bare Ru(0001), reaction HfCp(NMe2)3 → C11H22HfN3* + H* (by C-H scission; HfCp(NMe2)3 = (cyclopentadienyl)tris(dimethylamido)hafnium) at a full inhibitor layer of ethanethiol (bound by EtSH → C2H5S* + ½ H2; 6.3 per nm²), less one molecule per cell,, 1.57 nm² cell by r2SCAN+rVV10 (remark: an unconfirmed saddle; the inhibitors move aside, over an unknown barrier) → Bader atomic charge of the Ru atom taking part in the reaction, at the transition state -0.03 e, Bader atomic charge of the C atom taking part in the reaction, at the transition state 0.57 e, Bader atomic charge of the H atom taking part in the reaction, at the transition state -0.21 e